{"compound": "Si", "system": "substitutional tantalum", "method": "HSE", "emission width at 300 K (hole capture at charge -1) [eV]": 0.17}
{"compound": "InGaZnO4 in a low-density amorphous state at 4.75 g/cm³", "system": "In atom (bonded to 5 O; 3.41 Å from the defect) at an O vacancy holding one H (charge +1; as H on metal; the missing O was bonded to 2 Ga and 1 Zn; nearest metals Zn at 2.0 Å, Ga at 2.5 Å, Ga at 3.3 Å, In at 3.6 Å and In at 3.7 Å)", "method": "r²SCAN", "remark": "such values missed their lab check, which had only other elements; a learned potential made the glass; includes a lasting rearrangement of the glass", "quadrupole coupling C_Q of ¹¹⁵In [MHz]": 256, "field-gradient asymmetry η": 0.47}
{"compound": "hydroxylated hexagonal La2O3(0001) surface with 10.0 OH/nm²", "system": "reaction O-H* + ZrCp(NMe2)3 → O-Zr(C5H5)(NMe2)2* + HNMe2 (first ligand exchange), cell cross-section 1.20 nm² parallel to the surface", "method": "r2SCAN+rVV10", "zero-point correction to the activation barrier (from the adsorbed state) [eV]": -0.09, "zero-point correction to the transition-state energy (relative to the separated reactants) [eV]": -0.04, "zero-point correction to the adsorption energy before reaction [eV]": 0.05, "zero-point correction to the reaction energy (from the separated reactants to the separated products) [eV]": 0.05}
{"compound": "Ta2Si", "space_group": "I4/mcm, no. 140", "system": "ideal stoichiometry", "method": "r2SCAN + transition-state theory with r2SCAN vibrations", "remark": "this method missed its lab check on diffusion in compounds; a lower path may exist", "Arrhenius activation energy at 300 °C of the net-transport (not tracer) diffusivity of Si (along c) [eV]": 4.14, "log10 of the net-transport (not tracer) diffusivity of Si in cm²/s at 100 °C (along c)": -56.2, "log10 of the net-transport (not tracer) diffusivity of Si in cm²/s at 300 °C (along c)": -36.7, "log10 of the net-transport (not tracer) diffusivity of Si in cm²/s at 400 °C (along c)": -31.3, "prefactor of the net-transport (not tracer) diffusivity of Si (along c) [cm²/s]": 0.4, "activation volume of the net-transport (not tracer) diffusivity of Si (along c) [atomic volumes]": 0.46}